Calculated properties

B2GP-PLYP-D3(BJ)//ωB97X-D3(BJ) gives gaseous Cr(C6H6)(CO)2⁺ (quartet, cation of: (benzene)dicarbonylchromium) (remark: spin-contaminated) a ΔE(quartet → sextet) excluding zero-point energy of 0.17 eV.